Computed values

monoclinic Bi2NbO8Ta [P2] | PBEsol | formation energy -2.23 eV per atom